Simulation summary

PET-MAD-S 1.6 (machine-learned potential) run on BaGeAs (P-6m2) finished: elastic tensor component C44 = 25.37 GPa, VRH Poisson's ratio = 0.358
r²SCAN run on ordered Hg0.6Zn0.4Te (Imm2) (remark: without LO-TO splitting) finished: maximum zone-center phonon frequency (no LO-TO splitting) = 174 cm⁻¹
PBEsol run on wurtzite SiC finished: calculated band gap = 2.12 eV [experiment: band gap 3.2 eV (2H)]
r²SCAN run on Hf2CAs (P63/mmc) finished: ρ(300 K) = 33.8 μΩ-cm
SCAN run on Al3As2Sb (P3m1) finished: mean atomic volume = 24.9 Å³/atom
HSE06 run on LaMo5 (P4/mmm) finished: minimum optical phonon frequency ω_min at the Γ point (imaginary modes negative) = 55.71 cm⁻¹
r²SCAN run on Sc2Se3 (P21/m) finished: calculated band gap = 1.32 eV [experiment: Sc2Se3 (Fddd): band gap 2.13 eV]
r2SCANh run on Mg2SiO4 (P-3m1), uniaxial [11-20] strain of +3.6%, laterally clamped finished: calculated band gap = 6.26 eV [experiment: unstrained Mg2SiO4 (forsterite, Pnma): band gap 8.4 eV (single crystal)]